AlNi6Zr (#123), (110)-plane biaxial strain: +1.5%
functional: EAM (force field)
remark: without LO-TO splitting
maximum zone-center phonon frequency (no LO-TO splitting): 323 1/cm

IrCoGe2 (#31), ε_[010] = -2%, uniaxial
functional: PET-MAD-S 1.6 (machine-learned potential)
remark: without LO-TO splitting
maximum zone-center phonon frequency (no LO-TO splitting): 292 1/cm